{"formula": "bare monoclinic HfO2(-111)", "case": "surface O atom (bonded to 2 Hf, and to Si of the adsorbate; 0.1 Å above the adsorbate-free surface's top heavy atom) beside reacted SiBr4 (split into Br3Si (on Hf and O) and Br (on Hf)), coverage 0.76 per nm²", "xc": "r2SCAN ΔSCF on r2SCAN+rVV10 geometries", "remark": "its lab check passed, but had no case like this; other products may be lower", "BE(O 1s) relative to E_vac of the surface prior to adsorption (single-line experimental calibration) [eV]": 536.97, "O 1s core-level shift with respect to the substrate line [eV]": 1.48, "initial-state term of ΔEB(O 1s) relative to the substrate line [eV]": 0.86, "ΔBE_final(O 1s) vs. substrate peak [eV]": 0.62}